Within rev-vdW-DF2, the dissociation of adsorbed Ni(PF3)4 into adsorbed Ni(PF3)3 and PF3 on the Al-terminated Ni2Al3(10-11) surface (remark: this method missed its lab check; only an estimate, as no saddle converged) is found to have an activation barrier relative to the adsorbed reactant of 0.77 eV and a TS energy vs. gas-phase reactant of 0.27 eV. Within r2SCAN+rVV10//rev-vdW-DF2, the reaction HCOOH* → HCOO* + H* on Ir(111) precovered with 2.9 CH2CHCH2 per nm² (1.03 nm² cell) (remark: the same calculation in rev-vdW-DF2 missed its lab check on clean surfaces' barriers) is found to have an activation barrier relative to the adsorbed reactant of 0.13 eV, a reverse activation barrier from the separately adsorbed products of 1.09 eV and a transition-state energy relative to that on the clean surface, both referenced to the gas phase of -0.18 eV. Within optB88-vdW//rev-vdW-DF2, the reaction HI* → H* + I* on Ru(0001) precovered with 1.3 dmbd per nm² (1.59 nm² cell, dmbd: 2,3-dimethylbutadiene) (remark: the same calculation in rev-vdW-DF2 missed its lab check on clean surfaces' barriers) is found to have an activation barrier relative to the adsorbed reactant of 0.26 eV and a reverse activation barrier from the separately adsorbed products of 2.39 eV. breakdown of CH3NH already adsorbed on platinum (111) into CH3* and NH* was studied in rev-vdW-DF2 (remark: this method missed its lab check), where its activation barrier relative to the adsorbed reactant equals 1.78 eV. the reaction Ru(Me-amd)2(CO)* → Ru(Me-amd)(CO)* + Me-amd* on Al/Ru-terminated RuAl(110) (Me-amd: N,N'-dimethylacetamidinate) was studied in optB88-vdW//rev-vdW-DF2 (remark: the same calculation in rev-vdW-DF2 missed its lab check), where its activation barrier relative to the adsorbed reactant equals 0.55 eV. Within RPBE//rev-vdW-DF2, decomposition of adsorbed CH3N(CH)CHCH to adsorbed CH3NCH and adsorbed C2H2 on Co/Si-terminated CoSi2(110) is found to have an activation barrier relative to the adsorbed reactant of 1.27 eV. Within r2SCAN+rVV10//rev-vdW-DF2, the decomposition of CH3CH2I* to CH3CHI* + H* over Rh(111) in the presence of coadsorbed cyclopentadienyl (Cp) at 1.9 nm⁻² (in-plane cell area 1.57 nm²) (remark: the same calculation in rev-vdW-DF2 missed its lab check on clean surfaces' barriers; only an estimate, as no saddle converged; the slab's lower magnetic state isn't used; a reactant or product has no intact minimum; further bonds break past the saddle) is found to have an activation barrier relative to the adsorbed reactant of 0.30 eV. the reaction CH3CH2I* → CH3CHI* + H* on Mo(110) precovered with 2.3 (EtCp) per nm² (1.75 nm² cell) was studied in rev-vdW-DF2 (remark: this method missed its lab check on clean surfaces' barriers; a reactant or product has no intact minimum; further bonds break past the saddle), where its activation barrier relative to the adsorbed reactant equals 1.04 eV. the reaction Co(CH2CHCH2)(CO)3* → Co(CH2CHCH2)(CO)2* + CO* on the Co/Si termination of CoSi(100) precovered by CH3 at 5.1 per nm² (in-plane cell area 1.56 nm²) was studied in optB88-vdW//rev-vdW-DF2 (remark: the same calculation in rev-vdW-DF2 missed its lab check on clean surfaces' barriers), where its activation barrier relative to the adsorbed reactant equals 0.38 eV and its TS energy vs. gas-phase reactant equals -1.01 eV. Within RPBE//rev-vdW-DF2, the reaction Ti(N(CH3)2)2Cl2* → Ti(N(CH3)2)2Cl* + Cl* on Al-terminated Al3Ti(110) precovered with 8.6 Cl per nm² (in-plane cell area 1.4 nm²) (remark: the surface itself rearranges; the layer rearranges into a higher form than its reference, and a lower one may exist; may include a further rebuilding of the surface; the layer is metastable; only an estimate, as no saddle converged; the reactant is unbound in this method, so this means little) is found to have an activation barrier relative to the adsorbed reactant of 1.95 eV. Within rev-vdW-DF2, the dissociation of adsorbed SiH3Cl into adsorbed SiH2Cl and H on CO-precovered Ni/Si-terminated NiSi(111) (8.6 CO/nm²) (in-plane cell area 1.16 nm²) (remark: this method missed its lab check on clean surfaces' barriers; the surface itself rearranges) is found to have an activation barrier relative to the adsorbed reactant of 1.01 eV and a TS energy vs. gas-phase reactant of 0.61 eV. Within rev-vdW-DF2, the reaction Cu(Me-amd)* → Cu* + Me-amd* on Al-terminated θ-CuAl2(001) precovered with 21.9 Cu per nm² (1.46 nm² cell, Me-amd: N,N'-dimethylacetamidinate) (remark: this method missed its lab check on clean surfaces' barriers; the surface itself rearranges; the layer rearranges into a lower form than its reference; an adsorbed state may be short-lived; the layer has a lower arrangement that the search missed; the barrier may be too high, as the path starts above the reactants' lowest state; counts from the reactant's rearranged layer; the top may be too high, as its layer is in a higher form than the reactant's; the layer is metastable) is found to have an activation barrier relative to the adsorbed reactant of 0.76 eV. the reaction Si2Cl6* → 2 SiCl3* on Si-terminated tetragonal MoSi2(112) precovered with 9.7 O per nm² (1.24 nm² cell) was studied in rev-vdW-DF2 (remark: this method missed its lab check on clean surfaces' barriers; the surface itself rearranges; the layer rearranges into a lower form than its reference; counts from the reactant's rearranged layer; the top may be too high, as its layer is in a higher form than the reactant's; the search may have missed a lower arrangement of the layer; may include a further rebuilding of the surface; a lower path may have been missed; only an estimate, as no saddle converged), where its activation barrier relative to the adsorbed reactant equals 2.05 eV. the Zr(C2H5)F3* → Zr(C2H4)F3* + H* step on Al-terminated D0₂₃-ZrAl3(110) was studied in rev-vdW-DF2 (remark: this method missed its lab check; the barrier may be too low, as DFT didn't follow the whole path), where its activation barrier relative to the adsorbed reactant equals 0.58 eV. the reaction Ni(acac)2* → Ni(acac)* + acac* on Al/Ni-terminated NiAl(110) precovered with 7.3 CH3 per nm² (1.64 nm² cell, acac: acetylacetonate) was studied in r2SCAN+rVV10//rev-vdW-DF2 (remark: the same calculation in rev-vdW-DF2 missed its lab check on clean surfaces' barriers; the layer rearranges into a higher form than its reference, and a lower one may exist; getting through the layer probably has a higher barrier; DFT didn't follow the whole path), where its activation barrier relative to the adsorbed reactant equals 0.11 eV and its TS energy vs. gas-phase reactant equals -1.01 eV. Within rev-vdW-DF2, the reaction AlCpCl* → AlCl* + (Cp)* on Al/Cu-terminated η2-CuAl(001) (axes b < c < a) (remark: this method missed its lab check) is found to have an activation barrier relative to the adsorbed reactant of 0.31 eV. Within optB88-vdW//rev-vdW-DF2, SiF2I* → SiFI* + F* on the Si-terminated Mo5Si3(110) surface (remark: the same calculation in rev-vdW-DF2 missed its lab check) is found to have an activation barrier relative to the adsorbed reactant of 0.60 eV. the reaction HfH(cyclo[CCHCHCHCH])CpCl* → HfH(cyclo[CCHCHCHCH])Cl* + (Cp)* on Hf/N-terminated HfN(100) was studied in rev-vdW-DF2 (remark: this method missed its lab check; the barrier may be far too high, as the path may not begin at the reactant's lowest pose; the saddle is mainly another motion than the bond's breaking), where its activation barrier relative to the adsorbed reactant equals 0.84 eV.